First-principles data

formula	space group	case	theory	remark	result
gallium mononitride	-	F_i-P_N associate, total magnetization (μB): 0 for q = +1, 1 for q = 0	r²SCAN	one charge is never the lowest (negative U); this method missed its lab check	(+/0) thermodynamic transition level above the valence band edge 1.04 eV; (+/0) thermodynamic transition level below the conduction band edge 1.33 eV
Cl on N's site beside Cl on N's site in free-standing monolayer h-BN	-	-	HSE	the same atoms are lower as another defect; an unsure charge correction; such values missed their lab check	(2+/+) thermodynamic transition level above the valence band edge -0.40 eV; ε(+2/+1) vs. vacuum -6.97 eV; (-/2-) thermodynamic transition level above the valence band edge 6.31 eV; ε(-1/-2) vs. vacuum -0.26 eV
cubic Y2O3	Ia-3	N on O's site next to N on O's site, in its lowest form at each charge	r²SCAN	depends on the cell's size; its two charges lie on unlike sites or axes; not checked against measurements	(4+/3+) thermodynamic transition level above the valence band edge 0.19 eV; pressure coefficient of the (+4/+3) charge transition level with respect to the valence band edge -15 meV/GPa; pressure dependence of the (+4/+3) level depth below E_C, d(E_C − E_T)/dP 42 meV/GPa
normal spinel magnesium aluminium oxide	-	Ta_Mg center	r²SCAN with HSE06 band edges	spin-orbit coupling matters here, and is left out; less sure for a partly filled d or f shell; an unsure finite-size correction; the host's gap may be too narrow	(3+/2+) thermodynamic transition level above the valence band edge 3.80 eV; (3+/2+) thermodynamic transition level below the conduction band edge 3.39 eV
4H-SiC	P63mc	F on C's site next to Ti on Si's site, in its lowest form at each charge	HSE	its two charges lie on unlike sites or axes; not checked against measurements	(+/0) thermodynamic transition level above the valence band edge 2.00 eV; pressure coefficient of the (+1/0) charge transition level with respect to the valence band edge 15 meV/GPa; pressure dependence of the (+1/0) level depth below E_C, d(E_C − E_T)/dP -12 meV/GPa
HfZrO4	Cmmm	Re on Zr's site	HSE	spin-orbit coupling matters here, and is left out; less sure for a partly filled d or f shell; the host's gap may be too narrow	(0/-) thermodynamic transition level above the valence band edge 4.38 eV; (0/-) thermodynamic transition level below the conduction band edge 0.98 eV; (-/2-) thermodynamic transition level above the valence band edge 4.93 eV; (-/2-) thermodynamic transition level below the conduction band edge 0.43 eV
aluminium nitride	-	As_Al center, total magnetization (μB): 1 for q = -3, 0 for q = -4	r²SCAN	one charge is never the lowest (negative U); an unsure charge correction; one charge would lose its carrier to a band; this method missed its lab check	(3-/4-) thermodynamic transition level above the valence band edge 5.02 eV; (3-/4-) thermodynamic transition level below the conduction band edge -0.11 eV
Al4 As1 Sb3	P-43m, no. 215	Li_Al center, atomically ordered alloy	HSE	spin-orbit coupling matters here, and is left out	(-/2-) thermodynamic transition level above the valence band edge 0.49 eV; (-/2-) thermodynamic transition level below the conduction band edge 0.94 eV